Simulation summary

HfTi2Cu (space group P4/mmm)
functional: RPA@PBEsol
remark: doubtful: it includes the strain energy of another functional's geometry
E_form: -0.03 eV atom⁻¹

GdCuAl4Ge2 (space group R-3m)
functional: DFT-r2SCAN
E_form: -0.41 eV atom⁻¹

Gd2Cu2In (space group P4/mbm)
functional: MACE-MPA-0 (machine-learned potential)
E_form: -0.39 eV atom⁻¹

NaLi2Ba3SbBi2 (space group No. 44)
functional: DFT (LDA)
remark: doubtful: it includes the strain energy of another functional's geometry
E_form: -0.87 eV atom⁻¹